r²SCAN predicts that U3Ni2P2 (C2/m) has a first-step mass gain due to Fe uptake of 50.0 %.